r2SCAN predicts that B diffusion along the bcc-W Σ13 (431)[-111] symmetrical tilt grain boundary (remark: this method missed its lab check) has a segregation energy from the energetically most favorable site in bulk tungsten (negative if exothermic) of -3.30 eV.